First-principles data

Task: estimate the r2SCAN result for nine-layer rhombohedral BaRuO3.
Answer: bulk elastic modulus 115 GPa

Q: What does r2SCAN+rVV10 give for Tl6PbCl8 (R-3)?
A: The calculated E_gap is 3.56 eV.